First-principles data

With r2SCAN, we obtain for Sn diffusion in bulk Ru (remark: this method missed its lab check) a diffusion activation energy Q, including any defect formation of 4.78 eV.